Crystal, Case, Method, Remark, Result
amorphous HfO2 with 6.7 OH per nm², "Hf(NO3)4 adsorbed on a full inhibitor layer of (dimethylamino)trimethylsilane (bound by SiMe3(NMe2) + H* → SiC3H9* + C2H7N; 2.5 per nm²), 1.19 nm² cell", transition-state theory on r2SCAN+rVV10, not checked against measurements; it binds more strongly between the inhibitors; one patch of a glass that a learned potential made; rates may be too high at low temperature; with estimated vibrations, Arrhenius E_a for molecular desorption at 250 °C 0.56 eV; log10 of the pre-exponential factor for molecular desorption in s⁻¹ at 250 °C 17.7; common logarithm of k_des in s⁻¹ for the molecularly adsorbed species leaving intact at 150 °C 11.0; common logarithm of k_des in s⁻¹ for the molecularly adsorbed species leaving intact at 250 °C 12.3; common logarithm of k_des in s⁻¹ for the molecularly adsorbed species leaving intact at 350 °C 13.1
bare TiN(100), "reaction [C4H7O]* + Mo(CO)6 → [C4H7O]Mo(CO)5* + CO at a full inhibitor layer of butanal (bound by butanal → C4H7O* + ½ H2; 5.6 per nm²), 1.78 nm² cell", rev-vdW-DF2//r2SCAN+rVV10, not checked against measurements, energy of the adsorbed products relative to the separated reactants 2.05 eV